Computed values

Task: estimate the r2SCAN meta-GGA result for an I dopant on a Se site (I_Se) (next to 3 Cu and 1 Ti) in Cu₆TiGeSe₈ (space group I4̄m2) (1 in 16).
Answer: unit-cell parameter a 7.862 angstrom, unit cell dimension c 11.06 angstrom, average distance from the dopant site to its 4 nearest neighbors 2.864 angstrom and relative change in mean atomic volume 0.488 %